With DFT-r2SCAN, we obtain for Sr2AuGa2 (space group C2/m) an orbital-resolved DOS at E_F for Sr 4d (eV⁻¹ per Sr atom) of 0.43, an orbital-resolved DOS at E_F for Au 5d (eV⁻¹ per Au atom) of 0.081, an orbital-resolved DOS at E_F for Ga 4s (eV⁻¹ per Ga atom) of 0.029 and an orbital-resolved DOS at E_F for Ga 4p (eV⁻¹ per Ga atom) of 0.74.

Calculations on the La-Pt-Ga compound La3PtGa10 (space group Pmmm, No. 47) with DFT-r2SCAN yield an orbital-resolved DOS at E_F for La 5d (eV⁻¹ per La atom) of 0.53, an orbital-resolved DOS at E_F for La 4f (eV⁻¹ per La atom) of 0.080, an orbital-resolved DOS at E_F for Pt 5d (eV⁻¹ per Pt atom) of 0.084, an orbital-resolved DOS at E_F for Ga 4s (eV⁻¹ per Ga atom) of 0.031 and an orbital-resolved DOS at E_F for Ga 4p (eV⁻¹ per Ga atom) of 0.18.

With DFT-r2SCAN, we obtain for Ba4Pt2Zn (space group Cm) an orbital-resolved DOS at E_F for Ba 5d (eV⁻¹ per Ba atom) of 0.75, an orbital-resolved DOS at E_F for Pt 5d (eV⁻¹ per Pt atom) of 0.084 and an orbital-resolved DOS at E_F for Zn 3d (eV⁻¹ per Zn atom) of 0.004.

Calculations on LaZn2Sb2 (space group P-3m1) with r²SCAN+rVV10 yield an orbital-resolved DOS at E_F for La 5d (eV⁻¹ per La atom) of 0.73, an orbital-resolved DOS at E_F for La 4f (eV⁻¹ per La atom) of 0.10, an orbital-resolved DOS at E_F for Zn 3d (eV⁻¹ per Zn atom) of 0.007, an orbital-resolved DOS at E_F for Sb 5s (eV⁻¹ per Sb atom) of 0.019 and an orbital-resolved DOS at E_F for Sb 5p (eV⁻¹ per Sb atom) of 0.17.

Calculations on the niobium molybdenum selenide Nb3MoSe8 (space group Pm, No. 6) with r²SCAN+rVV10 yield an orbital-resolved DOS at E_F for Nb 4d (eV⁻¹ per Nb atom) of 0.25, an orbital-resolved DOS at E_F for Mo 4d (eV⁻¹ per Mo atom) of 0.49 and an orbital-resolved DOS at E_F for Se 4p (eV⁻¹ per Se atom) of 0.042.

With DFT-r2SCAN, we obtain for YbAu2Si2 (space group I4/mmm) an orbital-resolved DOS at E_F for Yb 5d (eV⁻¹ per Yb atom) of 0.32, an orbital-resolved DOS at E_F for Yb 4f (eV⁻¹ per Yb atom) of 0.87, an orbital-resolved DOS at E_F for Au 5d (eV⁻¹ per Au atom) of 0.086 and an orbital-resolved DOS at E_F for Si 3p (eV⁻¹ per Si atom) of 0.23.

Calculations on MnRh3Ge2 (space group P63/mmc) with DFT-r2SCAN yield an orbital-resolved DOS at E_F for Mn 3d (eV⁻¹ per Mn atom) of 0.22, an orbital-resolved DOS at E_F for Rh 4d (eV⁻¹ per Rh atom) of 0.44, an orbital-resolved DOS at E_F for Ge 4s (eV⁻¹ per Ge atom) of 0.052 and an orbital-resolved DOS at E_F for Ge 4p (eV⁻¹ per Ge atom) of 0.25.

With DFT-r2SCAN, we obtain for the Ag-Ga-Al compound AgGa6Al5 (space group C2/m, No. 12) an orbital-resolved DOS at E_F for Ag 4d (eV⁻¹ per Ag atom) of 0.069, an orbital-resolved DOS at E_F for Ga 4s (eV⁻¹ per Ga atom) of 0.092, an orbital-resolved DOS at E_F for Ga 4p (eV⁻¹ per Ga atom) of 0.26 and an orbital-resolved DOS at E_F for Al 3p (eV⁻¹ per Al atom) of 0.17.